Computed values

ScHfCo6B4 (space group #47)
functional: DFT (r2SCAN)
computed bandgap energy: 0.0 eV

Ba2GaTaO6 (space group #225)
functional: hybrid DFT (HSE06)
computed bandgap energy: 5.6 eV

Pb3SnTe4 (space group #221)
functional: hybrid DFT (HSE06)
remark: without spin-orbit coupling
computed bandgap energy: 0.4 eV

RhIn2 (space group Fddd)
functional: DFT (r2SCAN)
computed bandgap energy: 0.0 eV

TlCuSc2O4 (space group #164)
functional: HSEsol
computed bandgap energy: 0.7 eV

Sr5V3O13 (space group #174)
functional: hybrid DFT (HSE06)
computed bandgap energy: 3.8 eV

Zn8SnS8Cl4 (space group #111)
functional: r2SCAN+rVV10
computed bandgap energy: 2.4 eV

ZnHfN2 (space group #6)
functional: DFT (r2SCAN)
computed bandgap energy: 2.4 eV

orthorhombic antimony(III) selenide (space group #62)
functional: HSE06+D3
computed bandgap energy: 1.0 eV
measured: band gap = 1.2 eV (300 K)

SrAgCuSiSe4 (space group #82)
functional: HSE06+D3
computed bandgap energy: 1.4 eV

Ta3Ga2N2 (space group #187)
functional: DFT (r2SCAN)
computed bandgap energy: 0.0 eV

dicalcium germanate (Ca2GeO4) (space group #55)
functional: hybrid DFT (HSE06)
computed bandgap energy: 4.6 eV